| crystal | space group | theory | result |
|---|---|---|---|
| YAu | #62 | r2SCAN | occupation n_4d per Y atom 2.1; centre of gravity of the occupied Y 4d states with respect to the Fermi energy -2.41 eV; occupation n_5d per Au atom 9.6; centre of gravity of the occupied Au 5d states with respect to the Fermi energy -5.21 eV |
| D023 MnPd3 | I4/mmm | r2SCAN | partial DOS of Mn 3d states at EF per eV and Mn atom 0.17; partial DOS of Pd 4d states at EF per eV and Pd atom 0.82 |
| Ga4Bi3As | #215 | r²SCAN+rVV10 | bulk modulus 50 GPa |
| Ra2EuWO6 | #225 | HSE06 | calculated bandgap energy 0.56 eV |
| C12H8BrClN2O4 | #2 | HSE06 | calculated min. direct gap 3.35 eV; calculated band gap with SOC 3.23 eV |
| GaAsO4·H2O | #15 | r²SCAN + spin-orbit coupling | VB spin splitting 0.00 meV; k-linear spin-splitting coefficient of the valence band 0.00 eV Å; conduction-band spin splitting 0.00 meV; conduction band spin splitting parameter αc 0.00 eV Å |
| Fe10O9F11 | #1 | r²SCAN+U | mean Bader effective charge QB of Fe 1.95 e; mean Bader effective charge QB of O -1.20 e; mean Bader effective charge QB of F -0.79 e |
| Ca2IrSb2 | C2/m | r²SCAN+rVV10 | volume-normalised absorption cross-section of a small spherical particle in water over 400–700 nm 17 μm²/μm³; volume-normalised absorption cross-section of a small spherical particle in water over 700–1350 nm 9.2 μm²/μm³ |
| UPuO4 | R-3m | r²SCAN+U | in-plane electron effective mass m*ab 5.3 m0; electron m* (∥ c) 10 m0 |
| Ti4V(PO4)6 | #148 | r²SCAN+U shifted to the HSE06 gap | calculated offset of the absorption onset above the band gap 0.12 eV; direct absorption onset at α = 10 μm⁻¹ 2.48 eV; direct absorption coefficient at 589 nm 0.00 per μm; limiting efficiency of a 0.5-micrometre-thick solar cell based on the direct absorption spectrum 11.1 % |
| Y5RuAg2 | #55 | r2SCAN | optical dielectric constant (real part, 633 nm) -0.15; imaginary relative permittivity (2nk) at 633 nm 15 |
| MnF2 | Pbcn | r²SCAN+U | EFG tensor eigenvalue Vzz for Mn -1.31 ×10²¹ V/m²; quadrupole asymmetry parameter for manganese 0.06; magnitude of the Mn quadrupole coupling constant 10.4 MHz; position of the highest-frequency peak in the manganese NQR spectrum 3.13 MHz; EFG tensor eigenvalue Vzz for F -5.44 ×10²¹ V/m²; quadrupole asymmetry parameter for fluorine 0.54 |